Formula  Space group  Functional  Remark  Direct optical absorption onset E_onset at 1 μm⁻¹ [eV]  Calculated absorption onset energy minus bandgap [eV]  Direct optical absorption onset E_onset at 10 μm⁻¹ [eV]  α_direct at λ = 589 nm [per μm]  η_max of an ideal 0.5 μm thick solar cell (direct transitions only) [%]
RbPuSiS4  P-1  r2SCAN+rVV10 shifted to the HSE06 gap  -  2.92  0.02  4.58  0.00  5.3
LiTlNiF6  P42nm  r2SCAN+U shifted to the HSE06 gap  -  4.33  0.51  4.98  0.00  0.0
Na3Fe5O9  C2/c  r2SCAN+U shifted to the HSE06 gap  -  3.73  0.08  4.23  0.00  0.5
PmSeCl  P21/m  r2SCAN+rVV10 shifted to the HSE06 gap  4f levels left out  3.18  0.19  3.57  0.00  2.7
FrAlF4·2H2O  C2/c  r2SCAN shifted to the HSE06 gap  -  8.80  0.55  9.42  0.00  0.0
Na3Pa3UN8  R-3m  r2SCAN shifted to the HSE06 gap with spin–orbit coupling  -  3.13  0.37  3.76  0.00  3.8
C8H6N4O2  P21/c  r2SCAN+rVV10 shifted to the HSE06 gap  -  4.41  0.26  4.43  0.00  0.0
MnZrNbO6  P42nm  r2SCAN+U shifted to the HSE06 gap  -  2.92  0.05  4.29  0.00  3.2
KMgAuSe2  Cmme  r2SCAN+rVV10 shifted to the HSE06 gap  -  3.10  0.25  3.67  0.00  3.8
K2HoWO4(PO4)  Ibca  r2SCAN shifted to the HSE06 gap  4f levels left out  6.48  0.28  6.88  0.00  0.0
C11H7Cl3N2O  P-1  r2SCAN+rVV10 shifted to the HSE06 gap  -  4.51  0.20  4.56  0.00  0.0
C12H19CuN5O2S  P-1  r2SCAN+rVV10 shifted to the HSE06 gap  -  2.98  0.00  4.00  0.00  1.3
Na6CoSe4  P63mc  r2SCAN shifted to the HSE06 gap  -  2.85  0.01  3.02  0.00  6.3
RhGeF6  P-1  r2SCAN shifted to the HSE06 gap  -  3.38  0.12  6.98  0.00  1.7
K2ICl  R-3m  r2SCAN+rVV10 shifted to the HSE06 gap  -  4.97  0.07  6.23  0.00  0.0
AcScGeO5  C2/c  r2SCAN shifted to the HSE06 gap  -  5.51  0.17  6.55  0.00  0.0